Computed values

## Al- and H-doped o-Hf0.5Zr0.5O2 (Pca2₁), Al on 6.25% of cation sites and H on 3.12% of anion sites, fully relaxed, single Hf15Zr15Al2O62H2 SQS
DFT (PBEsol) results
average clamped static dielectric constant: 24.5
low-frequency dielectric constant along [100], the long axis, at constant strain: 20.7
static dielectric constant along b at fixed strain: 26.4
static dielectric tensor component ε33 at fixed strain, with 3 along the polar axis c: 26.5

## polar Pca2₁ phase of Hf0.5Zr0.5O2 with 6.25 cat.% Ca and 12.5 cat.% Ta, fully relaxed, single Hf13Zr13Ta4Ca2O64 SQS
r2SCAN meta-GGA results
average clamped static dielectric constant: 25.3
low-frequency dielectric constant along [100], the long axis, at constant strain: 21.6
static dielectric constant along b at fixed strain: 28.0
static dielectric tensor component ε33 at fixed strain, with 3 along the polar axis c: 26.3

## anatase-type TiO2 with Ti-site co-doping by 1 Pb and 2 Ta per 16 formula units, most stable configuration found, cell and ions fully relaxed, P1 symmetry, ideal anatase axes (a ≤ b), single-domain response at fixed strain, T = 0 K
DFT-LDA results
remark: the same calculation in r2SCAN+rVV10 missed its lab check; the cell is polar, so this may be a frozen ferroelectric's response; the gap is narrow, which makes responses unsure
directionally averaged static relative permittivity εr: 35.2
static εr (E ∥ a): 38.2
zero-frequency dielectric constant for E ∥ b: 44.9
εc(0): 22.4

## perovskite SrZrO3 with 1 substitutional Y_Zr and 1 interstitial H in 8 formula units, lowest-energy config. found, stress = 0, SG P1, pseudocubic a ≤ b ≤ c, single domain, 0 K, const. strain
DFT (PBEsol) results
remark: the same calculation in r2SCAN+rVV10 missed its lab check; the cell is polar, so this may be a frozen ferroelectric's response
directionally averaged static relative permittivity εr: 36.7
static εr (E ∥ a): 36.4
zero-frequency dielectric constant for E ∥ b: 35.0
εc(0): 38.7

## polar orthorhombic (Pca21) HfO2 with Sr on 3.12% of the cation sites and W on 3.12% of the cation sites, stress-free, one quasi-random Hf30SrWO64 cell
r²SCAN+rVV10 results
average clamped static dielectric constant: 22.1
low-frequency dielectric constant along [100], the long axis, at constant strain: 19.7
static dielectric constant along b at fixed strain: 24.0
static dielectric tensor component ε33 at fixed strain, with 3 along the polar axis c: 22.7

## monoclinic (P21/c) HfO2 with Ba on 6.25% of the cation sites and W on 6.25% of the cation sites, stress-free, one quasi-random Hf28Ba2W2O64 cell
DFT (PBEsol) results
average clamped static dielectric constant: 23.6
smallest eigenvalue of the static εr tensor at zero strain change: 18.8
ε2^S (static, ε1^S ≤ ε2^S ≤ ε3^S, principal values): 24.2
maximum principal value of the clamped static dielectric tensor (constant strain): 27.8

## perovskite BaTiO3 with 2 Na for Ba and 2 Nb for Ti in 8 formula units, one quasi-random cell, stress-free, space group Cm, pseudocubic axes a ≤ b ≤ c, single domain at 0 K and fixed strain
DFT (PBEsol) results
remark: the same calculation in r2SCAN+rVV10 missed its lab check; the cell is polar, so this may be a frozen ferroelectric's response
directionally averaged static relative permittivity εr: 101
static εr (E ∥ a): 132
zero-frequency dielectric constant for E ∥ b: 132
εc(0): 39.9

## (Ca, W)-codoped t-HfO2 (P42/nmc) with dopants on 3.12% and 3.12% of cation sites, respectively, fully relaxed, single Hf30CaWO64 SQS
DFT-LDA results
remark: the same calculation in r2SCAN+rVV10 missed its lab check; the tetragonal cell is distorted, and is tetragonal only on average; linear only in small fields
average clamped static dielectric constant: 43.6
smallest eigenvalue of the static εr tensor at zero strain change: 20.5
ε2^S (static, ε1^S ≤ ε2^S ≤ ε3^S, principal values): 44.5
maximum principal value of the clamped static dielectric tensor (constant strain): 65.7

## a (110) superlattice of perovskite SrTiO3 and CaTiO3, 1 and 3 cation planes in turn, stress-free, space group Pcc2, pseudocubic axes a ≤ b, single domain at 0 K and fixed strain
r²SCAN+rVV10 with PBEsol's Born charges and ε∞ results
remark: this method missed its lab check; the cell is polar, so this may be a frozen ferroelectric's response; omits the quantum motion that keeps real SrTiO3 non-polar
directionally averaged static relative permittivity εr: 127
out-of-plane static dielectric constant: 164
static εr (E ∥ a): 166
zero-frequency dielectric constant for E ∥ b: 166
εc(0): 49.6

## Ti-doped m-Hf0.75Zr0.25O2 (P21/c), 6.25 cat% Ti, fully relaxed, single Hf23Zr7Ti2O64 SQS
DFT-LDA results
average clamped static dielectric constant: 19.0
smallest eigenvalue of the static εr tensor at zero strain change: 15.2
ε2^S (static, ε1^S ≤ ε2^S ≤ ε3^S, principal values): 19.7
maximum principal value of the clamped static dielectric tensor (constant strain): 22.0

## Hf0.25Zr0.75O2:Ga (12.5 cat%) in the monoclinic P21/c phase with compensating V_O on 3.12% of sites, fully relaxed, single Zr21Hf7Ga4O62 SQS
DFT (PBEsol) results
average clamped static dielectric constant: 19.2
smallest eigenvalue of the static εr tensor at zero strain change: 16.8
ε2^S (static, ε1^S ≤ ε2^S ≤ ε3^S, principal values): 19.5
maximum principal value of the clamped static dielectric tensor (constant strain): 21.4

## Sn-doped m-ZrO2 (P21/c), 6.25 cat% Sn, on a (111) polar-phase template at -2% epitaxial strain, in its own energetically favored orientation, one Zr30Sn2O64 quasirandom configuration
r²SCAN+rVV10 results
remark: not checked against measurements; the monoclinic phase is strongly distorted
average clamped static dielectric constant: 22.3
static permittivity normal to the film at fixed strain, with its long axis at about 55° to the film's normal, its twofold axis at about 55° to the film's normal and the normal within its acute angle: 21.0
one third of the trace of the optical dielectric tensor: 4.84
smallest eigenvalue of the static εr tensor at zero strain change: 16.2
ε2^S (static, ε1^S ≤ ε2^S ≤ ε3^S, principal values): 21.9
maximum principal value of the clamped static dielectric tensor (constant strain): 28.9

## Hf0.5Zr0.5O2:Sr,Ta (3.12 and 6.25 cat%, respectively) in the monoclinic P21/c phase, fully relaxed, single Zr15Hf14Ta2SrO64 SQS
r²SCAN+rVV10 results
average clamped static dielectric constant: 19.2
smallest eigenvalue of the static εr tensor at zero strain change: 15.5
ε2^S (static, ε1^S ≤ ε2^S ≤ ε3^S, principal values): 20.3
maximum principal value of the clamped static dielectric tensor (constant strain): 22.0

## PbTiO3 perovskite, (111) film, in-plane biaxial strain of +2%, s.g. Cm, pseudocubic lattice vectors a ≤ b ≤ c, one domain, T = 0 K, at fixed strain
DFT (PBEsol) results
remark: the same calculation in r2SCAN+rVV10 missed its lab check; the cell is polar, so this may be a frozen ferroelectric's response
directionally averaged static relative permittivity εr: 157
out-of-plane ε(0): 142
static εr (E ∥ a): 212
zero-frequency dielectric constant for E ∥ b: 212
εc(0): 45.9

## polar orthorhombic (Pca21) HfO2 with Y on 6.25% of the cation sites and H on 3.12% of the anion sites, stress-free, one quasi-random Hf30Y2O62H2 cell
DFT-LDA results
average clamped static dielectric constant: 20.9
low-frequency dielectric constant along [100], the long axis, at constant strain: 18.6
static dielectric constant along b at fixed strain: 22.6
static dielectric tensor component ε33 at fixed strain, with 3 along the polar axis c: 21.5

## Hf0.25Zr0.75O2:La (12.5 cat%) in the monoclinic P21/c phase with compensating V_O on 3.12% of sites, fully relaxed, single Zr21Hf7La4O62 SQS
r²SCAN+rVV10 results
average clamped static dielectric constant: 20.3
smallest eigenvalue of the static εr tensor at zero strain change: 17.5
ε2^S (static, ε1^S ≤ ε2^S ≤ ε3^S, principal values): 20.9
maximum principal value of the clamped static dielectric tensor (constant strain): 22.5

## ZrO2:Sr,W (6.25 and 6.25 cat%, respectively) in the monoclinic P21/c phase, fully relaxed, single Zr28Sr2W2O64 SQS
r²SCAN+rVV10 results
average clamped static dielectric constant: 21.6
smallest eigenvalue of the static εr tensor at zero strain change: 17.3
ε2^S (static, ε1^S ≤ ε2^S ≤ ε3^S, principal values): 23.1
maximum principal value of the clamped static dielectric tensor (constant strain): 24.4

## Hf0.5Zr0.5O2:Al,Mo (12.5 and 6.25 cat%, respectively) in the monoclinic P21/c phase, fully relaxed, single Hf13Zr13Al4Mo2O64 SQS
DFT-LDA results
average clamped static dielectric constant: 21.5
smallest eigenvalue of the static εr tensor at zero strain change: 15.8
ε2^S (static, ε1^S ≤ ε2^S ≤ ε3^S, principal values): 20.4
maximum principal value of the clamped static dielectric tensor (constant strain): 28.3

## perovskite-phase BaTiO3 with Y occupying 2 of the Ba sites and Al occupying 2 of the Ti sites in 8 formula units, one quasi-random cell, stress-free, space group Cm, pseudocubic axes a ≤ b ≤ c, single domain at 0 K and fixed strain
DFT (PBEsol) results
remark: the same calculation in r2SCAN+rVV10 missed its lab check; the cell is polar, so this may be a frozen ferroelectric's response; its symmetry isn't settled
directionally averaged static relative permittivity εr: 68.4
static εr (E ∥ a): 85.8
zero-frequency dielectric constant for E ∥ b: 85.8
εc(0): 33.6

## monoclinic (P21/c) HfO2 with La on 3.12% of cation sites and H on 1.56% of anion sites, fully relaxed, single Hf31LaO63H SQS
r2SCAN meta-GGA results
average clamped static dielectric constant: 18.0
smallest eigenvalue of the static εr tensor at zero strain change: 14.9
ε2^S (static, ε1^S ≤ ε2^S ≤ ε3^S, principal values): 18.8
maximum principal value of the clamped static dielectric tensor (constant strain): 20.3

## HfO2:Y,V (6.25 and 6.25 cat%, respectively) in the monoclinic P21/c phase, fully relaxed, single Hf28Y2V2O64 SQS
DFT (PBEsol) results
average clamped static dielectric constant: 21.2
smallest eigenvalue of the static εr tensor at zero strain change: 16.1
ε2^S (static, ε1^S ≤ ε2^S ≤ ε3^S, principal values): 22.6
maximum principal value of the clamped static dielectric tensor (constant strain): 24.9

## monoclinic (P21/c) Hf0.5Zr0.5O2 with Ga on 3.12% of cation sites and F on 1.56% of anion sites, fully relaxed, single Zr16Hf15GaO63F SQS
HSE06 hybrid DFT results
average clamped static dielectric constant: 17.9
smallest eigenvalue of the static εr tensor at zero strain change: 15.2
ε2^S (static, ε1^S ≤ ε2^S ≤ ε3^S, principal values): 18.6
maximum principal value of the clamped static dielectric tensor (constant strain): 20.0

## HfO2:Y,Mo (6.25 and 3.12 cat%, respectively) in the monoclinic P21/c phase, fully relaxed, single Hf29Y2MoO64 SQS
r2SCAN meta-GGA results
average clamped static dielectric constant: 18.6
smallest eigenvalue of the static εr tensor at zero strain change: 15.0
ε2^S (static, ε1^S ≤ ε2^S ≤ ε3^S, principal values): 19.3
maximum principal value of the clamped static dielectric tensor (constant strain): 21.5

## polar orthorhombic (Pca21) HfO2 with Gd on 12.5% of the cation sites and compensating vacancies on 3.12% of the O sites, (111) epitaxial film, 0% biaxial strain, alloy modeled by one Hf28Gd4O62 SQS
r²SCAN+rVV10 results
remark: not checked against measurements
average clamped static dielectric constant: 22.2
static relative permittivity εr along the film normal at constant strain: 21.6
one third of the trace of the optical dielectric tensor: 4.62
low-frequency dielectric constant along [100], the long axis, at constant strain: 19.4
static dielectric constant along b at fixed strain: 22.6
static dielectric tensor component ε33 at fixed strain, with 3 along the polar axis c: 24.6

## polar orthorhombic (Pca21) ZrO2 with N on 1.56% of the anion sites and H on 1.56% of the anion sites, stress-free, Zr32O62NH cell
r2SCAN meta-GGA results
average clamped static dielectric constant: 25.8
low-frequency dielectric constant along [100], the long axis, at constant strain: 22.1
static dielectric constant along b at fixed strain: 27.2
static dielectric tensor component ε33 at fixed strain, with 3 along the polar axis c: 28.0

## tetragonal (P42/nmc) Hf0.5Zr0.5O2 with Y on 6.25% of the cation sites and P on 6.25% of the cation sites, stress-free, one quasi-random Hf14Zr14Y2P2O64 cell
DFT (PBEsol) results
remark: the same calculation in r2SCAN+rVV10 missed its lab check; the tetragonal cell is distorted, and is tetragonal only on average; linear only in small fields
average clamped static dielectric constant: 36.3
smallest eigenvalue of the static εr tensor at zero strain change: 24.2
ε2^S (static, ε1^S ≤ ε2^S ≤ ε3^S, principal values): 39.7
maximum principal value of the clamped static dielectric tensor (constant strain): 44.9

## polar orthorhombic (Pca21) HfO2 with Mg on 6.25% of the cation sites and W on 6.25% of the cation sites, stress-free, one quasi-random Hf28Mg2W2O64 cell
DFT (PBEsol) results
average clamped static dielectric constant: 23.4
low-frequency dielectric constant along [100], the long axis, at constant strain: 20.6
static dielectric constant along b at fixed strain: 25.7
static dielectric tensor component ε33 at fixed strain, with 3 along the polar axis c: 23.8

## Li-doped, O-deficient tetragonal HfO2 (P42/nmc) with Li on 6.25% of cation sites and compensating vacancies on 4.69% of O sites, fully relaxed, single Hf30Li2O61 SQS
HSE06 hybrid DFT results
remark: the same calculation in r2SCAN+rVV10 missed its lab check; the tetragonal cell is distorted, and is tetragonal only on average
average clamped static dielectric constant: 28.1
smallest eigenvalue of the static εr tensor at zero strain change: 22.2
ε2^S (static, ε1^S ≤ ε2^S ≤ ε3^S, principal values): 29.3
maximum principal value of the clamped static dielectric tensor (constant strain): 32.9

## polar Pca2₁ phase of HfO2 with 3.12 cat.% Y and 3.12 cat.% V, fully relaxed, single Hf30YVO64 SQS
r²SCAN+rVV10 results
average clamped static dielectric constant: 23.8
low-frequency dielectric constant along [100], the long axis, at constant strain: 21.5
static dielectric constant along b at fixed strain: 25.3
static dielectric tensor component ε33 at fixed strain, with 3 along the polar axis c: 24.5

## perovskite-phase BaTiO3 with Nd occupying 4 of the Ba sites and Al occupying 4 of the Ti sites in 8 formula units, single special quasi-random cell, stress-free bulk, Cc, pseudocubic a ≤ b ≤ c, single domain, 0 K, fixed strain
r²SCAN+rVV10 with PBEsol's Born charges and ε∞ results
remark: this method missed its lab check
directionally averaged static relative permittivity εr: 61.5
static εr (E ∥ a): 54.4
zero-frequency dielectric constant for E ∥ b: 54.4
εc(0): 75.8

## KNbO3 perovskite, (111) film biaxially strained by -2%, R3m structure, pseudo-cubic cell with a ≤ b ≤ c, single domain, clamped at constant strain, 0 K
r²SCAN+rVV10 with PBEsol's Born charges and ε∞ results
remark: this method missed its lab check; the cell is polar, so this may be a frozen ferroelectric's response
directionally averaged static relative permittivity εr: 51.6
out-of-plane ε(0): 38.7
static εr (E ∥ a): 51.6
zero-frequency dielectric constant for E ∥ b: 51.6
εc(0): 51.6

## t-Hf0.5Zr0.5O2 (space group P42/nmc) with 3.12% Mg on cation sites, 1.56% compensating V_O and 1.56% uncompensated V_O, each per O site, fully relaxed, single Zr16Hf15MgO62 SQS
DFT-LDA results
remark: the same calculation in r2SCAN+rVV10 missed its lab check; the cell is held, and may deform if free; linear only in small fields; functionals disagree widely
average clamped static dielectric constant: 47.0
smallest eigenvalue of the static εr tensor at zero strain change: 20.5
ε2^S (static, ε1^S ≤ ε2^S ≤ ε3^S, principal values): 57.3
maximum principal value of the clamped static dielectric tensor (constant strain): 63.1